First-principles data

the fcc Cu(111) / 3 C atoms per nm² / fcc Cu(111) junction, listed from the bottom up, close-packed rows parallel, the two leads aligned by r²SCAN (remark: an idealized interface) => mean net Bader charge on interlayer C -0.61 e, nearest-neighbor C-Cu distance (shortest) 2.08 Å
hcp Ru(0001)/7 C atoms per nm²/hcp Ru(0001) junction, lower layer first, close-packed rows parallel by r²SCAN (remark: an idealized interface) => mean net Bader charge on interlayer C -0.87 e, nearest-neighbor C-Ru distance (shortest) 2.00 Å